Q: What does HSE06 give for RbCN₅O₂ (space group Cc)?
A: The computed smallest direct gap is 4.399 eV.

Q: What does PBEsol give for Hf₂GeSiO₈ (space group I4̄) (remark: doubtful)?
A: The hole mass (harmonic mean over directions) is 1.422 m_e.

Q: What does SCAN give for BiAuSr (space group P6₃/mmc)?
A: The computed band gap is 0.00 eV.

Q: What does r²SCAN give for Al₄PAsSb₂ (space group Cm)?
A: The volume is 25.3 Å³ per atom.

Task: estimate the LDA result for InV₅ (space group Cmmm).
Answer: volume 13.8 Å³ per atom

Task: estimate the PET-OMat-S (machine-learned potential) result for Al₂Ga₃In₂Sb₇ (space group R3m).
Answer: bulk modulus 41 GPa

Q: What does PBEsol give for RuCu2O2F4 (space group C2/m)?
A: The hole mass (harmonic mean over directions) is 1.881 m_e and the median energy of the optical transitions is 1.212 eV.

Task: estimate the PET-OMat-S (machine-learned potential) result for ZnK₂Rb₂P₂ (space group R3̄m).
Answer: volume 37.2 Å³ per atom

Task: estimate the MACE-MPA-0+D3(BJ) (machine-learned potential) result for AgScSrTe₃ (space group C2/m).
Answer: volume 28.9 Å³ per atom

Q: What does PBEsol+SOC give for CsUAuSe3 (space group Cmcm)?
A: The magnetic moment is 0.28 μB per atom.

Q: What does PBEsol+D3 give for cubic CaSiO₃ perovskite?
A: The electron effective mass is 0.50 electron masses.

Task: estimate the TM result for Gd6TaO12 (space group R-3).
Answer: computed band gap 0.00 eV

Task: estimate the r²SCAN result for HgIn4As4Se (space group R3m).
Answer: volume 28.7 Å³ per atom

Task: estimate the rev-vdW-DF2 result for Ti₄S₆SeTe (space group P3m1).
Answer: computed band gap 0.00 eV

Q: What does HSE06 give for La₂MgSiO₆ (space group R3̄) (-1.2% (0001) biaxial strain)?
A: The computed band gap is 5.47 eV.

Q: What does HSE06+D3(BJ) give for NbS2 (space group R-3m) (+2.4% biaxial strain in the (0001) plane)?
A: The computed band gap is 0.00 eV.
In the lab, unstrained NbS2 (2H, P63/mmc) shows a band gap of 0 eV (a metal, no gap).